Computed values

Within r2SCAN+rVV10//rev-vdW-DF2, decomposition of adsorbed CH3C(CH)N to adsorbed CH3CN and adsorbed CH on the Mo(110) surface (remark: not checked against measurements) is found to have a ΔE of reaction with adsorbates at infinite separation of -0.81 eV.

W dissolved in tetragonal molybdenum disilicide (space group I4/mmm) (rich limits set by the pure elements or spontaneous vacancies, ignoring other compounds) was studied in PBEsol on r2SCAN geometries (remark: not checked against measurements; may not be converged with the cell's size; this route is in doubt), where its Mo-rich equilibrium activation enthalpy of interstitial diffusion, with its most stable site as the zero of energy equals 8.79 eV and its Si-rich equilibrium activation enthalpy of interstitial diffusion, with its most stable site as the zero of energy equals 10.59 eV.

Within r2SCAN-D4/SMD//B3LYP-D4 with 12 explicit outer waters, the aqueous equilibrium [Zn(C2H8N2)(H2O)4]²⁺ ⇌ [Zn(C2H8N2)(OH)(H2O)3]⁺ + H⁺ (ligand, in any protonation state: ethylenediamine) (remark: the same calculation in ωB97M-V/SMD missed its lab check; the method's mean absolute error on like measurements is 2.6 log units) is found to have a pKa (25 °C) of 7.5.

Co(CH3N(CH3)CH2CHN(CH3)CH3) adsorbed on Co(0001) was studied in optB88-vdW//rev-vdW-DF2 (remark: the same calculation in rev-vdW-DF2 missed its lab check), where its ΔEf [Co(s), CH4(g), NH3(g), H2(g) reference] equals 5.30 eV.

Within HSE06 on r2SCAN geometries, an O atom (bonded to 3 Ga; 3.62 Å from the defect) at an O vacancy holding two H (charge +2; as one H on metal and a hydroxyl; the missing O was bonded to 4 Ga; nearest metals Ga at 1.8 Å, Ga at 2.0 Å, Ga at 2.2 Å, Ga at 2.2 Å and Ga at 3.3 Å) in amorphous ternary oxide containing indium and gallium in a mole ratio of 1 to 2 (remark: such values missed their lab check; a learned potential made the glass) is found to have a ¹⁷O quadrupole coupling constant (C_Q) of 6.24 MHz.

InP:C (F-43m, [C] = 1.2×10²¹ cm⁻³, 6.25% of the P sublattice) (periodic array of neutral dopants, at the undoped r2SCAN+rVV10 lattice, no spin-orbit coupling) was studied in r2SCAN (remark: not checked against measurements), where its energy of the VBM above the Fermi level for the undoped host at the same hole concentration, assuming rigid bands equals 0.273 eV and its D(EF) for rigid bands of the pure host at matched hole density equals 7.1e+21 per eV per cm³.

the isolated neutral Ge–Rh diatomic system (lowest electronic state found, classical scattering by the repulsive part of the potential, by centre-of-mass energy) was studied in scalar-relativistic PBE0 (remark: not checked against measurements), where its momentum transfer cross-section σmt at a collision energy of 100 eV equals 4.31 Å², its momentum transfer cross-section σmt at a collision energy of 300 eV equals 2.78 Å², its momentum transfer cross-section σmt at a collision energy of 1000 eV equals 1.51 Å² and its momentum transfer cross-section σmt at a collision energy of 3000 eV equals 0.810 Å².

Within r2SCAN with HSE06 band edges, the point defect Co_{Sn} in cassiterite (stannic oxide) (in the growth that favours it most, with chemical potentials relative to the elements of -1.77 eV for Co and -3.41 eV for Sn) (remark: not checked against measurements) is found to have an E_f(q = +1, EF = E_VBM) of 1.02 eV, an E_f(q = 0, EF = E_VBM) of 1.84 eV, an E_f(q = -1, EF = E_VBM) of 3.85 eV, an E_f(q = -2, EF = E_VBM) of 7.05 eV and a midgap formation energy of 1.84 eV.

ligand substitution in aqueous medium ([Ti(OH)4(H2O)2] + NH2OH ⇄ [Ti(NH2O)(OH)3(H2O)] + 2 H2O) (ligand, in any protonation state: hydroxylamine) was studied in r2SCAN-D4/SMD//B3LYP-D4 with no outer waters (remark: not checked against measurements, and ωB97M-V/SMD's mean absolute error on binding constants is 8.1 log units), where its logarithmic equilibrium constant log K at 25 °C equals 8.3.

Within HSE06 on r2SCAN+rVV10 geometries, rock salt GaN with Zn on 25% of the cation sites and Si on 25% of the cation sites (stress-free, one quasi-random Ga24Zn12Si12N48 cell) (remark: the same calculation in r2SCAN+rVV10 missed its lab check) is found to have an energy above the wurtzite phase of 831.5 meV per formula unit.

H3PO4-facilitated water attack on cluster-modeled SiCN (Si(NH2)3-NHCH3) with Si-N bond rupture in an aqueous medium (3 further explicit waters, etchant at 1 mol/L, associative path) was studied in ωB97M-V/C-PCM//B3LYP-D4 (remark: this method missed its lab check; the change with temperature is unreliable; probably overstates the barrier, as another protonated group would leave first; another path, with a much lower barrier, may be taken instead; ωB97M-V's Si-N barriers are far below those from measured etch rates), where its log₁₀(k_TST/s⁻¹) per bond (80 °C, [etchant] = 1 M) equals 7.3 and its log₁₀(k_TST/s⁻¹) per bond (160 °C, [etchant] = 1 M) equals 7.9.

Within LDA + Kubo-Greenwood on PBEsol geometries, Cl randomly substituted for N in tetragonal dimolybdenum nitride (space group I41/amd) (3.1 per 100 lattice sites, or 9% of the N sites, atoms at rest, averaged over directions) (remark: not checked against measurements; the perfect host distorts too; even the perfect host changes shape in PBEsol, so it may not keep this structure; not fully relaxed) is found to have a residual resistivity ρ0 of 91.6 μΩ-cm and a residual electrical resistivity normalized by defect concentration of 29 μΩ cm per % of sites.

Ru diffusing by the vacancy mechanism in cubic nickel monoaluminide (space group Pm-3m) (on Ni's site, paired with a vacancy of Ni) was studied in PBEsol on r2SCAN geometries (remark: not checked against measurements), where its binding energy of the solute–vacancy pair (positive values mean binding) equals 0.05 eV.

one Mg atom on free-standing monolayer 1T-SnS2 with two S vacancies, one in each face and as close as they can be was studied in HSE06+rVV10 on r2SCAN+rVV10 geometries (remark: the same calculation in r2SCAN+rVV10 missed its lab check; may not be converged), where its relative energy of the permeation transition state (reference: isolated atom) equals -0.84 eV and its energy change from an adatom on the pristine sheet to the transition state for crossing the sheet equals 1.32 eV.

the dissociative ionization channel Ru(allyl)(g) + e⁻ → Ru⁺(g) + allyl(g) + 2 e⁻ was studied in r2SCAN-D4//ωB97X-D3(BJ) (remark: not checked against measurements; an atom's spin-orbit lowering may be too small), where its thermochemical threshold Eth(0 K) equals 10.17 eV.

Within PBEsol on r2SCAN geometries, the ISF lying in the (111) plane of cubic zinc telluride (space group F-43m) (under 2% tensile biaxial strain in the plane) is found to have an electron potential energy discontinuity at the fault, positive if higher on the cation-face side of -0.011 eV.

the F⁻ + Ta(OH)⁺ ion-pair channel of gas-phase TaF(OH) under electron impact was studied in CCSD(T)//ωB97X-D3(BJ) (remark: not checked against measurements; a ground state's spin is unsure), where its thermochemical threshold Eth(0 K) equals 10.21 eV.

Within optB88-vdW//rev-vdW-DF2, the reaction Rh(acac)3* + H* → Rh(acac)2* + Hacac* on Rh(211) (Hacac: acetylacetone (enol), acac: acetylacetonate) (remark: this method puts whole depositions too far uphill) is found to have a ΔE of reaction with adsorbates at infinite separation of -1.78 eV.

The point defect N_{O} in o-hafnia (space group Pca21) (charge +2, spin 1/2, on the O site with 3 Hf at a mean 2.10 Å, about C1 symmetry, nucleus: O with 4 Hf at 2.13 to 2.28 Å, 2.49 Å from the atom with the most spin) was studied in HSE06 (remark: the electron may be partly the host's own), where its ¹⁷O HFC principal value Aii (lowest in magnitude) equals -3.07 MHz, its intermediate-magnitude principal value of the ¹⁷O hyperfine tensor equals -3.15 MHz, its ¹⁷O A-tensor eigenvalue of largest magnitude equals -11.0 MHz and its core correction A1c to the ¹⁷O Fermi-contact hyperfine coupling equals 1.81 MHz.

Si–Ge oxidation by H2O2(aq) in SiGe modeled as the SiH2(GeH3)-GeH3 cluster (3 further explicit waters, etchant at 1 mol/L, multistep oxidation) was studied in ωB97M-V/SMD//B3LYP-D4 (remark: this method missed its lab check; in ωB97M-V/SMD it lies below a neighboring minimum, so is no barrier from that side), where its Gibbs free energy of the first transition state (Si-O bond formation and 2 H transfers) relative to the separated reactants at 25 °C equals 101.3 kJ mol⁻¹.

Within RPBE//rev-vdW-DF2, the reaction TiF2* + H* → TiF* + HF* on Al-terminated γ-TiAl(110) (remark: may include the slab's own magnetism; the saddle is only one stage's, and another may be higher; DFT didn't follow the whole path) is found to have an activation energy relative to the separately adsorbed reactants of 2.34 eV.

Within HSE06, B on P's site in zinc-blende GaP (space group F-43m) (charge -2) is found to have an isotropic on-site force constant of B of 15.2 eV/Å².

the homogeneous gas-phase protolytic reaction between RhCl3 and HCOOH producing Rh(HCOO)Cl2 and HCl was studied in r2SCAN-D4//ωB97X-D3(BJ) (remark: the same calculation in ωB97M-V missed its lab check on transition metals' reaction enthalpies; a ground state's spin is unsure), where its ΔrH(298 K) equals -45.9 kJ mol⁻¹.

Within transition-state theory on rev-vdW-DF2//r2SCAN+rVV10 (no better than guessing on published processes), the initial uptake of SiCl4 with no inhibitor on bare Si(100), with buckled dimers (p(2×2)) versus amorphous SiO2 with 4.1 OH per nm² (precursor at 10 Pa) (remark: this method missed its lab check on sticking probabilities; first steps on ideal surfaces, not a film's selectivity; one patch of a glass that a learned potential made; the limits are for a further step that takes 1 s or no time; the reference surface relaxed to a lower form; the slab has a lower form; this approach missed its lab check on selectivity; uptake on bare Si may be too low) is found to have a lower limit of log₁₀[r_uptake(bare Si)/r_uptake(SiO2)] at 600 °C of 3.7 and a log10 uptake rate ratio (bare Si/SiO2, 600 °C, upper bound) of 5.1.

Within LAK on r2SCAN geometries, B-doped 3C-SiC (F-43m) with 3.12% of the C sites substituted (1.5×10²¹ cm⁻³) (periodic array of neutral dopants, at the undoped r2SCAN lattice, no spin-orbit coupling) (remark: not checked against measurements; its carriers are neither clearly free nor bound) is found to have a CBM shift upon doping, with host-core alignment of 0.068 eV, a fraction of spectral weight preserved at the conduction band edge of 99 %, a proportion of the CBM wavefunction residing on B of 0.9 % and a CBM spin splitting (minority − majority) of -0.001 eV.

Within r2SCAN, an O atom (bonded to 1 In, 1 Ga and 2 Zn; 3.70 Å from the defect) at interstitial H (charge -1; as H on metal; nearest metals Ga at 1.6 Å, Zn at 1.7 Å, Ga at 3.1 Å, Ga at 3.1 Å and Ga at 3.1 Å) in low-density a-InGaZnO4 (ρ = 5.53 g/cm³) (remark: such values missed their lab check; a learned potential made the glass; usually not the lowest form at this charge) is found to have a ¹⁷O quadrupole coupling constant (C_Q) of 2.32 MHz and an EFG asymmetry parameter η of 0.48.

Within ωB97M-V//r2SCAN+rVV10, the reaction O-H* + Hf(NMe2)4 → O-Hf(NMe2)3* + HNMe2 (Hf(NMe2)4 = tetrakis(dimethylamido)hafnium) at a full inhibitor layer of butanethiol (bound by BuSH + OH* → C4H9S* + H2O; 3.0 per nm²), less one molecule per cell, on hydroxylated m-ZrO2(-111) slab carrying 4.5 bridging OH per nm² (1.33 nm² cell) (remark: not checked against measurements; an unconfirmed saddle) is found to have an apparent barrier (transition state vs. separated reactants) of -1.21 eV, a ΔE‡ (from the adsorbed state) of 0.59 eV and an ETS(inhibited) − ETS(uninhibited), each at its best site of 1.42 eV.

the gas-phase dissociation dmbd → CH3C(CH2)C(CH2)2 + H (parent molecule: 2,3-dimethyl-1,3-butadiene) was studied in B2GP-PLYP-D3(BJ)//ωB97X-D3(BJ) (remark: not checked against measurements), where its 0 K bond dissociation energy equals 3.80 eV.

Within HSE06-D3(BJ)//r2SCAN+rVV10, the reaction CH3* + H* → CH2* + H2(g) (elimination from an adsorbed fragment; the group's H leaves with the other site's H, and its C atom bonds to that site) at two neighbouring top atoms (Si-CH3 and Si-H) on 4H-SiC(0001) passivated with hydrogen except at the sites involved (0.98 nm² cell) (remark: not checked against measurements) is found to have a reaction energy ΔE with the products at infinite separation of 2.77 eV, a reaction energy (to the adsorbed products, before desorption) of 2.70 eV and a gaseous product desorption energy of 0.07 eV.

copper atom replacing ruthenium at the Σ3 [1-10](111) symmetric tilt grain boundary in RuAl of CsCl type (substituting for Ru 1.2 Å from the boundary plane, one solute atom per 0.62 nm²) was studied in r2SCAN (remark: not checked against measurements), where its impurity segregation energy with respect to a substitutional lattice site in bulk RuAl (negative if bound) equals 0.17 eV.

the first intermediate in the aqueous cleavage of the Si-N bond of Si(NHSiH3)3-NH2 (a cluster model of silicon nitride) by OH⁻ with N(CH3)4⁺ (3 further explicit waters, etchant at 1 mol/L, its parts already together, associative path; at this point: adduct) was studied in B3LYP-D4/C-PCM, where its internuclear distance of the scissile Si–N bond to the leaving group equals 1.784 Å, its Si-O bond length (entering group) equals 1.862 Å and its angle between the newly bound group and the leaving group at the reaction center equals 89 degrees.

Within HSE06 on r2SCAN+rVV10 geometries, GaN (wurtzite), Y content 8.33% of cation sites ((0001) film at -2% biaxial strain, one quasi-random Ga44Y4N48 cell, lowest unconstrained path found for polarization reversal in 48 formula units) is found to have a theoretical band gap Eg (at the transition state) of 3.1 eV.